In2AlSb3 (Imm2), (010) surface, 6.8 Å film by HSE06 → ionization energy 5.02 eV
Y3TiGa12 (P4/mmm), neutral Ga vacancy (site 2 of 5), 32-atom cell, from the pure elements by r²SCAN (remark: doubtful) → formation energy 0.35 eV
PtPdCu<sub>2</sub> (Fm-3m), (110) facet, 4.2 Å film by LDA → density of states within about 0.2 eV of the Fermi level 1.332 states/eV per atom
Hf<sub>2</sub>TiPt<sub>9</sub> (P4/mmm), neutral N interstitial defect (N<sub>i</sub>), 24-atom cell by PBEsol → density of states within about 0.4 eV of the Fermi level 0.390 states/eV per atom
Sc<sub>2</sub>Ir<sub>6</sub>B (Fm-3m) by r2SCAN+SOC → density of states within about 0.2 eV of the Fermi level 0.467 states/eV per atom
ScBi2SbSe6 (Cm), sheet, 2 layers by HISS (remark: doubtful) → electron affinity 5.16 eV
VPd2Cu (P4/mmm), (110) surface, 9.6 Å film by HSE06 → computed band gap 0.00 eV
Pb<sub>6</sub>SnSe<sub>4</sub>Te<sub>3</sub> (Cm), neutral Se-site vacancy (VSe) (site 2 of 4), 42-atom cell by r2SCAN+rVV10 → computed widest gap near the Fermi level 0.357 eV, computed gap between filled and empty levels 0.327 eV
KAuI<sub>4</sub> (P2<sub>1</sub>/c), (001) facet, 13.5 Å film by HISS (remark: doubtful: it includes the strain energy of another functional's geometry) → surface energy 0.09 J/m²
In<sub>3</sub>GaSb<sub>4</sub> (Cm), Se dopant on a Sb site (SeSb) (site 6 of 8), 1 in 24 by PBEsol (remark: doubtful) → substitution energy -0.52 eV
calcium titanate-type MgAl<sub>2</sub>O<sub>4</sub>, C dopant on an O site (CO) (next to 3 Al), 6.25% C by AK13 → computed widest gap near the Fermi level 2.534 eV, computed gap between filled and empty levels 1.621 eV
BaAg<sub>2</sub>Zn<sub>2</sub> (I4/mmm) by PBEsol → elastic constant C33 68.63 GPa, elastic constant C44 21.14 GPa, Poisson's ratio (Hill average) 0.381, longitudinal speed of sound in a polycrystal 3.191 km/s, transverse speed of sound in a polycrystal 1.401 km/s, elastic Debye temperature 167.4 K
ScTiN (Pnma) by LDA → density of states within about 0.4 eV of the Fermi level 0.820 states/eV per atom
FePdSb<sub>4</sub> (P2<sub>1</sub>/c), (010) facet, 6.4 Å film by TM (remark: doubtful: the cells may differ in a second way, such as a distortion that only some of them made, so their differences needn't come from the stated change) → density of states within about 0.2 eV of the Fermi level 0.517 states/eV per atom
GaAl<sub>2</sub>AsSb<sub>2</sub> (I-4m2), Si dopant on a Ga site (SiGa), 1 in 5 by SevenNet-0 (machine-learned potential) → substitution energy 0.77 eV
CoNi<sub>2</sub>Sb (P4/mmm), Sn dopant on a Sb site (SnSb), 25% Sn by r²SCAN → lattice constant a 3.651 Å, lattice constant c 3.727 Å, mean distance from the doped site to its 12 nearest neighbours 2.604 Å, change in volume per atom 0.051 %